{"compound": "amorphous Si3N4, surface groups: 4.3 NH2/nm² + 4.3 NH/nm²", "system": "reaction Mo(CO)6 → Mo(CO)5* + CO at a full inhibitor layer of butylamine (bound by BuNH2 → C4H11N*; 1.7 per nm²), 1.16 nm² cell", "method": "r²SCAN+rVV10", "remark": "one patch of a glass that a learned potential made; the reference layer relaxed to a lower form; the slab has a lower form", "d(Mo–N) of the reacting pair at the TS [Å]": 2.84, "d(Mo–C) of the reacting pair at the TS [Å]": 2.78}
{"compound": "H-passivated Ge(100)-2×1 with each dimer atom bonded to one H", "system": "SiH3Cl adsorbed, 1.28 nm² cell", "method": "r²SCAN+rVV10", "remark": "not checked against measurements", "adsorption energy for molecular (undissociated) adsorption, negative if favourable [eV]": -0.27}
{"compound": "initially clean, siloxane-capped alpha-quartz SiO2(0001) after adsorption of 4.9 × 10¹⁴ HF molecules/cm²", "system": "1.44 nm² cell", "method": "r²SCAN+rVV10", "remark": "a rebuilt layer, which a real surface needn't reach; from a provisional projection", "ICOHP(H-O), mean for added H bonded to 1 O [eV]": -9.28, "average covalent bond order ICOBI between H and O for newly added H bonded to 1 O": 0.75}
{"compound": "(110)-oriented Si with an otherwise H-saturated surface", "system": "reaction GeH3SiH3(g) → GeH2SiH3* + H* (dissociative adsorption) at two bonded surface atoms (bare Si and bare Si), 1.25 nm² cell", "method": "transition-state theory on r²SCAN+rVV10", "remark": "this method missed its lab check on barriers", "base-10 logarithm of the forward reaction rate constant (s⁻¹) from the adsorbed complex at 800 °C": 10.8, "base-10 logarithm of the forward reaction rate constant (s⁻¹) from the adsorbed complex at 1000 °C": 11.1}
{"compound": "amorphous In-Ga-Zn-O (In:Ga:Zn = 10:1:1)", "system": "H atom (neighbours In at 1.80 Å (which has 4 O), In at 1.99 Å (5 O); nearest O at 2.45 and 2.56 Å) at an O vacancy holding one H (charge -1; as H on metal; the missing O was bonded to 4 In; nearest metals In at 2.2 Å, In at 2.4 Å, In at 2.5 Å, In at 2.6 Å and In at 2.6 Å)", "method": "HSE06 on r²SCAN geometries", "remark": "such values missed their lab check, which had only other elements; a learned potential made the glass; it may ionize in a larger cell; metals trap two of the electrons, and in HSE06 such forms are almost never as stable as charge +1", "²H quadrupole coupling constant C_Q [MHz]": 0.065, "EFG asymmetry parameter η": 0.29}
{"compound": "AlN(0001) with Al on-top site coverages θ(NH2) = 0.75 and θ(NH3) = 0.25", "system": "band of the torsion of NH2 bonded to Al (mixed with the wag of NH2 bonded to Al; the lower in wavenumber of 2 such; one mode per cell), 1.0 nm² cell", "method": "rev-vdW-DF2", "remark": "not checked against measurements; the slab has an unscreened polarization field", "IR intensity per cell with the field normal to the surface [km/mol]": 2.0}
{"compound": "HfCl4 adsorbed on bare NiSi(010), in the setting Pnma, whose b is the shortest axis", "system": "coverage 0.89 per nm², intact", "method": "r²SCAN+rVV10", "remark": "the thin slab distorts; the surface is metastable, as it has a lower form", "shortest bond from adsorbate Hf to surface Si [Å]": 3.08, "shortest bond from adsorbate Hf to surface Ni [Å]": 2.42, "shortest bond from adsorbate Cl to surface Ni [Å]": 2.34, "shortest bond from adsorbate Cl to surface Si [Å]": 2.25, "largest Hf-Cl bond length change, adsorbed minus free molecule [Å]": 0.314}
{"compound": "the reaction CH3CH(CH3)NC(CH2)NCH(CH3)CH3* → CH3CH(CH3)NCCH2* + CH3CH(CH3)N* on Si-terminated CoSi2(111)", "method": "r²SCAN+rVV10//rev-vdW-DF2", "remark": "the same calculation in rev-vdW-DF2 missed its lab check", "Ea from the adsorbed reactant [eV]": 0.94}